DFT results

Calculations on Ti(N(CH3)2)3Cp adsorbed on Si-terminated C54-TiSi2(111) with rev-vdW-DF2 yield a shortest adsorbate-to-substrate N–Si bond distance of 1.99 Å, a max. Ti-N bond length (adsorbate) of 2.22 Å, a max. C-N bond length (adsorbate) of 1.49 Å, a max. Ti-C bond length (adsorbate) of 2.41 Å and a longest C–C bond in the adsorbed species of 1.42 Å.
Calculations on HfNiP (Pnma) (relaxed using the r2SCAN functional, b the shortest axis and c the longest) with r2SCAN with spin–orbit coupling + Boltzmann transport with a constant mean free path (remark: the same calculation in r2SCAN missed its lab check) yield an effective carrier density derived from the magnitude of the averaged Hall coefficient at 295 K of 3.41 ×10²² cm⁻³ and a μ_Hall/ℓ (T = 295 K, MFP ℓ in nm) of 0.872 cm² V⁻¹ s⁻¹.
With CCSD(T)//ωB97X-D3(BJ), we obtain for the gas-phase dissociative ionization e⁻ + SiMe2(NH2)2 → SiMe2(NH2) + NH2⁺ + 2 e⁻ (remark: not checked against measurements) a reaction threshold energy from thermochemistry at 0 K of 15.82 eV.
With DFT-PBEsol, we obtain for the band of the O-H stretch of hydrogen-bonded OH bonded to Si (one mode per cell) at the reacting site before the step O-H* + (O)2HfCl2* → (O)3HfCl* + HCl (earlier: HfCl4 binds at O-H and loses Cl as HCl, then the grafted group loses Cl as HCl to another O-H) on amorphous SiO₂ surface model (OH coverage = 4.1 nm⁻²) (1.5 nm² per periodic cell) (remark: not checked against measurements; one small patch, and a learned potential made the glass) an IR band intensity per simulation cell (electric field along the surface normal) of 160 km/mol.